Computed values

Formula  Symmetry  Method  Result
K2Pd3S4 (potassium palladium sulfide)  Fddd, No. 70  r²SCAN  ratio of bulk to shear moduli (K/G) 2.70; speed of sound (longitudinal) 3.19 km/s; transverse sound velocity 1.59 km/s; mean acoustic wave velocity 1.78 km/s; TD 185 K; theoretical minimum κL 0.43 W m⁻¹ K⁻¹
MnPt2 intermetallic  I41/amd, No. 141  r²SCAN  mean Bader basin volume V_Bader of Mn 10.1 Å^3; mean Bader basin volume V_Bader of Pt 17.4 Å^3
RbAgYCl5 (rubidium silver yttrium chloride)  C2/c, No. 15  r2SCAN+rVV10  formation enthalpy -2.09 eV atom⁻¹
Ti6ZnSe2  P-62m  r²SCAN  N_3d(EF) of Ti in states/(eV·Ti atom) 0.53; N_3d(EF) of Zn in states/(eV·Zn atom) 0.020; N_4p(EF) of Se in states/(eV·Se atom) 0.038
YMg2Ag intermetallic  Cmcm, No. 63  r²SCAN  first-neighbor distance r(Mg–Ag) 2.78 Å; first-neighbor distance r(Y–Ag) 3.02 Å
Hf2Al3Ge3 (hafnium aluminum germanide)  P-4m2, No. 115  r²SCAN  mean Bader charge on hafnium atoms 1.24 e; mean Bader charge on aluminum atoms 0.51 e; mean Bader charge on germanium atoms -1.33 e
KZnAsSe3  P21/m  r2SCAN+rVV10  distance to the convex hull 43 meV atom⁻¹; cohesive energy per atom 3.00 eV atom⁻¹; ρ_calc 4.35 g/cm^3
CsRaSiO3(OH)  P21, No. 4  r²SCAN  volume per atom 17.3 Å³/atom
TaNb2Zn  P4mm  r²SCAN  volume per atom 17.0 Å³/atom
ScAg2Si2 (scandium silver silicide)  I4/mmm, No. 139  r²SCAN  Si–Si nearest-neighbor distance 2.24 Å; first-neighbor distance r(Ag–Si) 2.56 Å; first-neighbor distance r(Sc–Si) 3.04 Å
BaCaMn2O5 (barium calcium manganese oxide)  P4/mmm, No. 123  r2SCAN+U  first-neighbor distance r(Mn–O) 1.93 Å; first-neighbor distance r(Ca–O) 2.45 Å; first-neighbor distance r(Ba–O) 2.71 Å
TiV5Mo4  P4/mmm  r²SCAN  main component Vzz of the EFG tensor at Ti -0.89 ×10²¹ V/m²; ηQ(Ti) 0.00; size of the Ti NMR quadrupolar coupling CQ 5.30 MHz; highest Ti NQR frequency 1.14 MHz
ZrNiIn intermetallic  Pmma, No. 51  r²SCAN  Ni–Ni nearest-neighbor distance 2.49 Å; first-neighbor distance r(Ni–In) 2.61 Å; first-neighbor distance r(Zr–Ni) 2.68 Å
Rb3LiCd2F9 (rubidium lithium cadmium fluoride)  P-3m1, No. 164  r²SCAN  magnetic moment 0.07 μ_B/atom
YScTeSe  R3m, No. 160  r²SCAN  total DOS at the Fermi energy calculated with SOC 0.13 per eV per atom
CoAu4Zn5 intermetallic  P4/mmm, No. 123  r²SCAN  magnetic moment 0.00 μ_B/atom